Simulation summary

Compound, Space group, System, Theory, Remark, Result, measured
CaCuAlSb2, P3m1, "(11-20) surface plane, 8.8 Å film", DFT-PBE, -, EA 3.3 eV, -
MoReS4, -, "neutral S vacancy (next to 2 Mo and 1 Re) in a sheet, 36-atom cell", DFT (LDA), -, separation of the outermost nuclei along the surface normal 3.307 Å; mean outward displacement of first-shell atoms from the defect site 0.097 Å; largest atomic shift in the host crystal 0.288 Å, -
ordered GaTe0.5S0.5, -, free-standing 2D crystal, PW91, -, EA 4.2 eV, -
Sc2O3, R-3c, -, DFT-PBEsol, -, lattice parameter a 5.312 Å; cell parameter along the c axis 14.13 Å; crystallographic density Dx 3.979 g/cm3; nearest-neighbor distance averaged over all atoms 2.056 Å; minimum interatomic distance 2.056 Å, "Sc2O3 (cubic, Ia-3): density = 3.864 g/cm³ (298 K)"
CdZnSSe, P3m1, "(11-20) surface plane, 8.0 Å film", DFT-PBEsol, -, nearest-neighbor distance averaged over all atoms 2.375 Å; height difference between the highest and lowest nuclei in the film 6.910 Å; minimum interatomic distance 2.264 Å, -
CrGeTe2, -, "thin film exposing the (10-10) face, about 11 Å thick (on the ordered crystal's own axes), with Se for the outermost Te", DFT-PBE, doubtful: the cell may not be fully relaxed, mean density of states in a window of roughly ±0.2 eV centred on EF 0.359 states/eV per atom; spin polarization around the Fermi energy 82.77 %; maximum local spin moment 3.631 μ_B, -
SiGe5C6, P31m, "(10-10) surface plane, 14.3 Å film", DFT (r2SCAN), doubtful: it includes the strain energy of another functional's geometry, surface energy per unit area 1.0 J/m^2, -
ordered Si0.25Ge0.75, Imm2, "(0 1 0) surface plane, 13.1 Å film, hydrogen-capped", DFT (LDA), -, calculated minimum direct band gap 0.332 eV, -
Al3Ga2Sb5, C2, -, DFT-PBEsol, -, V/N 29 Å^3/atom, -
Ti4NbN5, Immm, -, PET-OMAD-S (machine-learned potential), -, ΔEf -1.8 eV atom⁻¹, -
ZrCl3, P63/mcm, "neutral O in an interstitial position, 24-atom cell", PBE+D3(BJ), "doubtful: the average over energy may be far from the value at the Fermi level itself, and can even change the other way", mean density of states in a window of roughly ±0.4 eV centred on EF 0.108 states/eV per atom, -
rock-salt YN, Fm-3m, "Ti substituting for Y, 1 in 16", DFT (r2SCAN), -, lattice parameter a 4.860 Å; average distance from the dopant site to its 6 nearest neighbors 2.308 Å; change in average atomic volume -2.228 %, -
AuAl, P21/m, "(0 1 0) surface plane, 8.7 Å film", DFT (LDA), -, calculated band gap Eg 0.0 eV, "bulk AuAl (monoclinic B31, P21/m): band gap = 0 eV (metallic, no gap)"
L10 MnGa, P4/mmm, -, DFT (LDA), -, mean density of states in a window of roughly ±0.2 eV centred on EF 0.534 states/eV per atom; mean Fermi velocity ⟨vF⟩ 4.660 10⁵ m/s; spin polarization around the Fermi energy -28.38 %; maximum local spin moment 2.416 μ_B, -
Ba2N, R-3m, "(11-20) surface plane, 9.9 Å film", DFT (r2SCAN), -, surface energy per unit area 0.3 J/m^2, -
VNbSe5, P2/m, -, DFT-PBEsol, -, crystallographic density Dx 5.093 g/cm3; nearest-neighbor distance averaged over all atoms 2.378 Å; lattice parameter a 6.000 Å; cell length b 3.754 Å; cell parameter along the c axis 15.61 Å; conventional unit cell angle β 91.71 °, -